Q: What does HSE06@PBE give for C3Si (P3m1) (+3.6% shear strain between [0001] and [1-100])?
A: The theoretical band gap is 2.1 eV.

Q: What does AM05 give for VTiCN (R3m)?
A: The density of states within about 0.2 eV of the Fermi level is 0.410 states/eV per atom and the mean Fermi velocity is 4.369 10⁵ m/s.